DFT results

MACE-MPA-0 (machine-learned potential) predicts that SnSi2Ge3(11-20) in P3m1 (6.1 Å film, hydrogen-capped) has a surface energy relative to the bulk and H2 molecules of 0.205 J/m².